Computed values

Within r2SCAN, a tetragonal RaAgPoF(100) slab (P4/nmm) (7.0 Å slab) is found to have a VBM depth below vacuum of 3.2 eV.

Within r2SCAN, monoclinic Hg2Zn7CdS4Se6 (Cm) is found to have a volume of 23 Å³ per atom.

Within LDA, L12 Ni3Ge (Pm-3m) is found to have a N(E) within ~0.4 eV of EF of 0.694 states/eV per atom.

Within r2SCAN, a monoclinic SrLaCuTe3(010) slab (P21/m) (8.7 Å slab) is found to have a VBM depth below vacuum of 4.7 eV.

post-perovskite calcium ruthenium trioxide was studied in rMS-RPBEl, where its calculated band gap equals 0.0 eV. As measured, CaRuO3 (Pnma) has a band gap of 0 eV (a metal, no gap).

Within r2SCAN, P substituting for Te in Y4C2Te (P21/m) (1 in 4) is found to have an a of 3.812 Å, a unit-cell parameter b of 12.67 Å, a length of lattice vector c of 6.436 Å, an average distance from the dopant site to its 8 nearest neighbors of 3.068 Å and a relative change in volume per atom of -2.021 %.

Within HSE06, the Al_{Ga} defect (5-fold site) in tetragonal Ca2Ir4ZnGa3 (P-4m2) (with 16.7% aluminum) is found to have a N(E) within ~0.4 eV of EF of 0.262 states/eV per atom.

Within HSE06+D3(BJ), the Nb_{Hf} defect in monoclinic HfTe3 (hafnium tritelluride) (P21/m) (substituted fraction x = 1/8) is found to have a N(E) within ~0.4 eV of EF of 0.217 states/eV per atom.

Within PBEsol, Sn substituting for Zn in Ca2Mg3Zn (R-3m) (1 in 4) is found to have a N(E) within ~0.4 eV of EF of 0.619 states/eV per atom.

Within HISS, a tetragonal Ti3Ru2Pt(101) slab (P4/mmm) (5.9 Å slab) (remark: doubtful: it includes the strain energy of another functional's geometry) is found to have a γ_surf of 2.7 J/m^2.

Within r²SCAN+rVV10, rhombohedral Ge2Bi2S2Te3 (R3m) is found to have an E_form of -0.2 eV per atom.

Within PBEsol, tetragonal BeCdSe2 (I-42d) is found to have an electron effective mass of 0.16 m₀.

a tetragonal GaAl4N2P3(100) slab (I-4m2) (5.4 Å slab) was studied in mBEEF (remark: doubtful: so small a gap may close between the k-points), where its calculated band gap equals 0.0 eV.

orthorhombic V4NiGa (Cmmm) was studied in r2SCAN, where its a equals 3.919 Å, its unit-cell parameter b equals 12.48 Å, its length of lattice vector c equals 3.137 Å, its D_calc equals 7.188 g/cm^3, its avg. NN distance rNN equals 2.511 Å and its minimum interatomic distance equals 2.510 Å.

Te substituting for S (site 2 of 3) in Ta2PdS6 (C2/m) (1 in 18) was studied in r2SCAN (remark: doubtful: it includes the strain energy of another functional's geometry), where its ΔE_sub equals 1.1 eV.

Within r2SCAN, the Sn_{Al} defect in monoclinic Ti4Al (C2/c) (substituted fraction x = 1/6) is found to have an a of 7.172 Å, a unit-cell parameter b of 13.34 Å, a length of lattice vector c of 4.481 Å, an average distance from the dopant site to its 13 nearest neighbors of 2.980 Å and a relative change in volume per atom of 1.060 %.

Within r2SCAN, orthorhombic Cd3SnS2Te2 (Pmm2) is found to have a volume of 25 Å³ per atom.

Within HSE06, MgLuAlO4 (R3m) is found to have a calculated largest eigenvalue gap in the neighborhood of the Fermi level of 5.527 eV and a calculated gap between the highest occupied and lowest unoccupied levels of 5.527 eV.

Mo substituting for Y in YB4 (P4/mbm) (1 in 8) was studied in r²SCAN+SOC, where its N(E) within ~0.4 eV of EF equals 0.151 states/eV per atom.

An isolated sheet of orthorhombic VOF3 (vanadium(V) oxyfluoride) (Cmc21) (thickness 1 layer) was studied in rVV10, where its VBM depth below vacuum equals 10.0 eV.

Within r²SCAN+D3(BJ), an isolated sheet of CdCl2-type cadmium(II) bromide (2 layers thick) is found to have a CBM depth below vacuum of 3.9 eV.

The V_{Si}^× defect (site 2 of 9) in monoclinic SnSi3 (Pm) (24-atom cell, Si-rich growth conditions) was studied in PBEsol, where its ΔEf equals 0.7 eV.

Within AM05, the Si_{Ge} defect (site 3 of 3) in tetragonal Y2Pt3AlGe4 (P-4m2) (substituted fraction x = 1/16) (remark: doubtful: it includes the strain energy of another functional's geometry) is found to have a ΔE_sub of -0.5 eV.

Within r2SCAN, a neutral Al interstitial in Ga3Al3PAs5 (P1) (24-atom cell) is found to have a maximum change in position of a host atom of 2.373 Å.

Within PBEsol, a rhombohedral Mg4Pt2PdAu(10-10) slab (R-3m) (3.9 Å slab) is found to have an E_vac − EF of 3.8 eV.

Within WC, the Ca_{K} defect in monoclinic K2H2FeOF5 (C2/c) (substituted fraction x = 1/8) is found to have a net magnetic moment of the simulation cell (spin only) of 19 μB and a maximum site-projected spin moment of 4.050 μB.

Within PBEsol, triclinic Fe2Si3Ge5As3P5 (P1) is found to have a median energy of optical transitions of 3.165 eV and an excess enthalpy over a mechanical mixture of P1 Fe2Si8As3P5 and P1 Fe2Ge8As3P5 of 9.739 meV atom⁻¹.

Within r2SCAN, a neutral H interstitial in SrSnO3 (P21/m) (30-atom cell, from the pure elements) is found to have a ΔEf of 0.7 eV.

Within HSE06, a triclinic Cd3Hg2STe4(010) slab (P1) (6.7 Å slab) is found to have a CBM depth below vacuum of 3.7 eV.

Within r2SCAN, monoclinic Mg4Zr4Pd3Pt5 (Cm) is found to have a D_calc of 10.22 g/cm^3, an avg. NN distance rNN of 2.690 Å, an a of 18.85 Å, a unit-cell parameter b of 4.370 Å, a length of lattice vector c of 7.567 Å and a lattice angle β of the conventional cell of 113.7 °.

a tetragonal Hf2NbGe(110) slab (P4/mmm) (7.4 Å slab) was studied in r2SCAN, where its avg. NN distance rNN equals 2.854 Å, its distance between the top and bottom atomic planes of the slab equals 5.441 Å and its minimum interatomic distance equals 2.815 Å.

Within PBEsol, orthorhombic ZnHgPb8Se8Te2 (Amm2) is found to have a volume of 28 Å³ per atom.